Within LAK on r²SCAN geometries, an O atom (bonded to 1 In and 2 Ga; 2.92 Å from the defect) at interstitial H (charge -1; as H on metal; nearest metals Ga at 1.5 Å, In at 3.0 Å, Ga at 3.2 Å, Ga at 3.4 Å and Ga at 3.5 Å) in low-density amorphous structure of InGaZnO4 at 4.75 grams per cubic centimetre (remark: such values missed their lab check; a learned potential made the glass; usually not the lowest form at this charge) is found to have a ¹⁷O QCC (C_Q) of 5.98 MHz.
Within LAK on r²SCAN geometries, an O atom (bonded to 4 In; 2.17 Å from the defect) at an O vacancy holding two H (charge +2; as one H on metal and a hydroxyl; the missing O was bonded to 4 In; nearest metals In at 2.0 Å, In at 2.3 Å, In at 2.4 Å, In at 3.0 Å and In at 3.7 Å) in non-crystalline In2O3 (remark: such values missed their lab check; a learned potential made the glass) is found to have a ¹⁷O QCC (C_Q) of -2.39 MHz.
Within DFT (r2SCAN), an O atom (bonded to 1 In, 1 Ga and 1 Zn; 2.15 Å from the defect) at an O vacancy (charge +2; the missing O was bonded to 3 Ga; nearest metals Ga at 1.7 Å, Ga at 1.9 Å, Zn at 3.1 Å, Zn at 3.3 Å and Ga at 3.4 Å) in amorphous In-Ga-Zn-O (In:Ga:Zn = 1:3:2) (remark: such values missed their lab check; a learned potential made the glass; includes a lasting rearrangement of the glass; the sign means little, as η is near 1) is found to have a ¹⁷O QCC (C_Q) of 5.22 MHz and an asymmetry ηQ of the quadrupole coupling tensor of 0.92.
Within HSE06 on r²SCAN geometries, an O atom (bonded to 2 In and 2 Ga; 3.37 Å from the defect) at an O vacancy (charge 0; the missing O was bonded to 1 In and 2 Ga; nearest metals Ga at 1.6 Å, In at 1.6 Å, Ga at 2.7 Å, Ga at 3.0 Å and In at 3.2 Å) in amorphous In-Ga oxide (In:Ga = 1:1) (remark: such values missed their lab check; a learned potential made the glass) is found to have a ¹⁷O QCC (C_Q) of 2.63 MHz.